[r2SCAN] CrHo2O6 in C2/c: ΔHf = -3.04 eV per atom
[r2SCAN, harmonic] NiYSi in P-6m2: softest optical mode frequency at the Γ point (r2SCAN, negative for an unstable mode) = 131 cm-1, r2SCAN maximum zone-center phonon frequency without the nonanalytic correction = 366 cm-1, lowest cell-doubling phonon frequency (r2SCAN, negative if imaginary) = 84 cm-1, softest unstable phonon frequency calculated with the r2SCAN functional (negative, or 0 if there is none) = 0 cm-1, highest phonon frequency calculated with r2SCAN = 368 cm-1, first moment of the normalized r2SCAN phonon density of states = 190 cm-1
[DD-RSH-CAM with spin-orbit coupling] sodium tetrathioarsenate (Na3AsS4) in I-43m: offset of the lowest direct gap above the band gap calculated with DD-RSH-CAM = 0.00 eV
[anisotropic Eliashberg theory in r2SCAN] CuSiP2 in I-42d: r2SCAN superconducting critical temperature from the anisotropic Eliashberg equations = 3.2 K
[r2SCAN] Ti4AlN3 in P-6m2: magnetic moment = 0.00 μB/atom
[r2SCAN+rVV10] Mn3Cl8 in P2: conduction-band density of states effective mass = 4.94 m₀, electron effective mass in the lightest direction = 1.94 m₀, energy separation to the next conduction band at the CBM = 0.43 eV, hole DOS mass = 6.56 m₀, mh* along the lightest direction = 0.84 m₀, splitting between the top two valence bands at the VBM = 0.88 eV
[Boltzmann equation in PET-MAD, on a structure that the potential relaxed and DFT didn't] Ca2AgReO6 in P21/c, temperature: 300: Tr(κL)/3 at room temperature (BTE, ML interatomic potential) = 1.48 W/mK, largest eigenvalue of the κl tensor at room temperature (MLIP + BTE) = 1.71 W/mK, MLIP-BTE phonon thermal conductivity at room temperature, minimised over all directions = 1.27 W/mK, max/min LTC anisotropy at room temperature (MLIP-BTE) = 1.34, MLIP-BTE average κ_lat at room temperature with no isotope scattering = 1.49 W/mK, MLIP-predicted mean relative line width of the phonon modes at room temperature from the Peierls-Boltzmann equation = 5.3 %
[r2SCAN+rVV10] Be2CaSi2 in I4/mmm: ΔHf = -0.27 eV per atom
[r2SCAN] Tl2ZnGeTe4 in I-42m: optical permittivity ε_opt = 12.61
[an optimally tuned hybrid (PBE-based)] Cs2CaGeCl6 in Fm-3m: tuned short-range exact-exchange admixture = 43.0 %, quadratic spread of the Wannier function used to tune the functional = 1.58 Å²
[r2SCAN] InZr3C in Pm-3m: mean absorption cross section per unit volume of a small sphere in water at wavelengths from 700 to 1350 nm = 4.8 μm² per μm³, mean absorption cross section per unit volume of a small sphere in water at wavelengths from 400 to 700 nm = 7.8 μm² per μm³
[r2SCAN+rVV10] strontium nitride fluoride (Sr2NF) in R-3m: ΔHf = -2.13 eV per atom
[r2SCAN] GaLuTe2 in Fd-3m: average volume per atom = 30.2 Å³/atom
[r2SCAN] Pt3NiS4 in Cmmm: mass per unit volume = 8.95 g/cm³, decomposition energy ΔEd (compound minus competing phases) = 15 meV/atom, energy of cohesion = 4.70 eV per atom
[r2SCAN+rVV10] ThLi2Cl6 in C2/m: magnetic moment = 0.00 μB/atom
[r2SCAN] TcRe in Pmma: ΔHf = 0.00 eV per atom